First-principles data

crystal	symmetry	theory	energy of mixing from PbS2 and PbSe2 in the Fd-3m structure [meV/atom]
Pb4Se3S5	Cm	HSE	1.499
ordered PbSe1.5S0.5	R-3m, rhombohedral	HSE	0.907